Calculated properties

Ta in an interstitial position (Ta$_\text{i}$) in monoclinic hafnia (P2$_{1}$/c) (net magnetization 0 μB (q = +1), 1 μB (q = 0)) was studied in r2SCAN meta-GGA (remark: such energies were too low in their lab check), where its vertical defect-to-conduction-band transition energy, initial charge 0 equals 1.55 eV.
hydrogen interstitial close to the amorphous HfO$_{2}$/amorphous InGaZnO$_{4}$ interface (amorphous InGaZnO$_{4}$ layer, 6.8 Å away from interface 1, bonded to 1 oxygen atom(s) when the charge is +1 and 1 when it is -1) was studied in r2SCAN meta-GGA (remark: one site in one model; one charge is only metastable; the glass itself may hold the carrier; the H stays a proton, with its electrons on the stack's own atoms; the same calculation in HSE06 missed its lab check), where its (+1/-1) charge transition level above the a-InGaZnO$_{4}$ VBM equals 2.42 eV.
Within r²SCAN+rVV10//rev-vdW-DF2, the reaction Ru(acac)* + O* → Ru(CH3C(O)CHC(CH2)O)* + OH* on Ru(10-11) (acac: acetylacetonate) (remark: this method puts whole depositions too far uphill; close to its periodic image, so may depend on the cell's size) is found to have a ΔE$_{rxn}$ (species adsorbed separately) of -0.07 eV.
An O atom (bonded to 1 In, 1 Ga and 1 Zn at 1.92 to 2.05 Å) in amorphous mixed oxide of indium, gallium and zinc in the atomic proportions 3:1:2 (non-defective cell, melt-quench realization 5) was studied in r2SCAN meta-GGA (remark: such values missed their lab check; a learned potential made the glass), where its C_Q(¹⁷O) equals 4.45 MHz and its EFG tensor asymmetry equals 0.25.